compound, case, method, remark, result
amorphous Al2O3 with 7.2 OH per nm², "surface Al atom (bonded to 4 O, and to C of the adsorbate; 1.5 Å below the adsorbate-free surface's top heavy atom) beside reacted ZnEt2 (split into C2H5Zn (on O) and C2H5 (on Al)), coverage 0.45 per nm²", PBEsol ΔSCF on r2SCAN+rVV10 geometries, "its lab check passed, but had no case like this; one small patch, and a learned potential made the glass; the surface is metastable, as it has a lower form; other products may be lower", Al 2p3/2 relative binding energy (substrate line set to zero) -0.27 eV
bare RuAl(110), "surface Al atom (bonded to 6 Ru and Al, and to O of the adsorbate; 0.1 Å above the adsorbate-free surface's top heavy atom; one of 2 alike) beside reacted O2 (split into 2 × O (on Al and Ru)), coverage 1.00 per nm²", PBEsol ΔSCF on r2SCAN+rVV10 geometries, "its lab check passed, but had no case like this; other products may be lower", Al 2p3/2 relative binding energy (substrate line set to zero) 0.49 eV
clean NiAl(110) surface, "Al atom (bonded to 3 C, and to 2 Ni and Al of the surface) of intact adsorbed AlMe3, coverage 1.08 per nm²", r2SCAN ΔSCF on r2SCAN+rVV10 geometries, "its lab check passed, but had no case like this", Al 2p3/2 relative binding energy (substrate line set to zero) -0.07 eV; initial-state Al 2p3/2 chemical shift referenced to the substrate signal -0.68 eV; Al 2p3/2 core-level shift from the substrate line (final-state part only) 0.61 eV
(3NH₂ + NH₃)/AlN(0001) with one adsorbate on each top-layer Al, "surface Al atom (bonded to 3 N, and to Cl of the adsorbate; 2.0 Å below the adsorbate-free surface's top heavy atom) beside reacted SiCl4 (split into Cl3H2NSi (with NH2 from the slab, with no bond to the surface) and Cl (on Al)), coverage 1.00 per nm²", HSE06 ΔSCF on r2SCAN+rVV10 geometries, "its lab check passed, but had no case like this; the slab has an unscreened polarization field; the slab's own field lowers the top's lines by roughly 0.55 eV against the substrate's; other products may be lower", Al 2p3/2 relative binding energy (substrate line set to zero) 0.13 eV